DFT results

Calculations on anatase TiO2 ((001) film strained 50% of the way to the lattice of SrVO3, space group I41/amd, the ideal anatase cell's axes a ≤ b) with LDA (remark: the same calculation in r2SCAN+rVV10 missed its lab check; r2SCAN+rVV10 missed a lab check of how strain shifts anatase's soft mode) yield a frequency of the a-polarised soft phonon of 233 cm^-1, a frequency of the b-polarised soft phonon of 233 cm^-1, a c-axis soft-mode frequency of 350 cm^-1, a relative contribution of the soft mode to the lattice dielectric constant along a of 0.80, a ratio of the soft-mode dielectric strength to the ionic permittivity along b of 0.80 and a relative contribution of the soft mode to the lattice dielectric constant along c of 1. Calculations on SrTiO3 perovskite ((111) film clamped to the lattice of SrIrO3, space group Cc, pseudocubic axes a ≤ b ≤ c) with r2SCAN+rVV10 (remark: this method missed its lab check; functionals disagree on how polar it is; the cell is polar, so this may be a frozen ferroelectric's response; r2SCAN+rVV10 missed a lab check of how strain shifts anatase's soft mode; omits the quantum motion that keeps real SrTiO3 non-polar) yield a frequency of the a-polarised soft phonon of 37 cm^-1, a frequency of the b-polarised soft phonon of 36 cm^-1, a c-axis soft-mode frequency of 36 cm^-1, a relative contribution of the soft mode to the lattice dielectric constant along a of 0.18, a ratio of the soft-mode dielectric strength to the ionic permittivity along b of 0.33 and a relative contribution of the soft mode to the lattice dielectric constant along c of 0.33.